According to HISS, Zn_i at the a-SiO₂/a-InGaZnO₄ interface (model no. 2) (6.6 Å into the amorphous InGaZnO4 from interface 2, bonded to 4 O at charge +2) (remark: one site in one model; shallow levels aren't counted; includes a wider rearrangement of the stack; the defect moves or rebonds away from this site) has a stable charge across the gap of amorphous InGaZnO4 of 2 e.